First-principles data

- Ti2Pt2GeSi [P-4m2], (001)-plane biaxial strain: -1.2%: HSE calculated Eg^dir 1.612 eV
- ZrAuCd2 intermetallic [P4/mmm], constrained to the ZrAuIn2 lattice: SCAN electronic density of states near the Fermi level (within about 0.2 eV) 0.873 states/eV per atom, ⟨vF⟩ 4.359 10⁵ m/s
- BaSbSi [P-6m2]: sX-LDA electronic density of states near the Fermi level (within about 0.2 eV) 0.436 states/eV per atom, ⟨vF⟩ 7.250 10⁵ m/s
- CaThI6 (calcium thorium iodide) [C2/m]: rev-vdW-DF2 hole effective mass (harmonic mean over directions) 1.236 m_e